First-principles data

With r²SCAN, we obtain for Ru_i migration in α-germanium (path: the lowest for long-range travel, charge 0) (remark: this method missed its lab check) an activation volume for migration (positive when the barrier increases with pressure) of 7.8 Å3, a rate of change of the diffusion barrier with equibiaxial tensile strain in the (001) plane, lowest value over orientations of -70 meV/%, a strain derivative of the migration barrier for biaxial strain in the (001) plane (tensile positive), maximum over orientations of -22 meV/%, a lower limit over orientations of the slope of hopping barrier versus tensile strain, uniaxial loading along [110] of -47 meV/% and an upper limit over orientations of the slope of hopping barrier versus tensile strain, uniaxial loading along [110] of -6 meV/%. With r²SCAN+rVV10, we obtain for H2S on an a-SiO2 slab with a surface density of 4.1 F per nm² (associative (non-dissociative) adsorption at 0.69 nm⁻²) (remark: one small patch, and a learned potential made the glass; the surface is metastable, as it has a lower form) a minimum non-bonding separation of adsorbate S from surface O of 3.14 Å and a largest change in S–H bond distance upon adsorption of 0.001 Å.